{"formula": "CdSnBr4", "sg": "C2/m", "case": "(40-1) surface", "xc": "r2SCAN+rVV10", "surface energy [J/m²]": 0.17}
{"formula": "Cl3CuMn", "sg": "R-3, no. 148", "xc": "DFT-PBEsol", "density [g/cm³]": 3.52, "energy above competing phases [meV/atom]": 23}
{"formula": "BaO16V8", "sg": "P-1, no. 2", "xc": "r2SCAN+U", "density [g/cm³]": 4.57, "energy above competing phases [meV/atom]": 5}
{"formula": "Ba7Pb(O2)8", "sg": "I4mm", "case": "(110) surface", "xc": "DFT-r2SCAN", "surface energy [J/m²]": 0.47}
{"formula": "Ni3Si2Zr", "sg": "C2/m, no. 12", "case": "(11-3) surface, spin-restricted", "xc": "DFT-r2SCAN", "surface energy [J/m²]": 1.98}
{"formula": "CaNi2F6", "sg": "P-31m", "xc": "DFT-HSE06", "calculated band gap [eV]": 6.38}
{"formula": "Sr2CdWO6", "sg": "P21/c", "xc": "r2SCAN+rVV10", "depth of the self-trapped electron's level [eV]": 1.49, "electron self-trapping energy [eV]": 0.55}
{"formula": "Ag2CdS2SiTe2", "sg": "C2, no. 5", "xc": "DFT-HSE06", "complexity factor of the holes in HSE06": 1.2, "hole mass in HSE06, in the lightest direction [mₑ]": 0.58, "hole mass in HSE06, in the heaviest direction [mₑ]": 1.08, "least vertical distance from the holes' band to the next, near its edge, in HSE06 [eV]": 0.16, "assured complexity factor of the holes in HSE06": 1.0, "assured density-of-states mass of the holes in HSE06 [mₑ]": 0.73}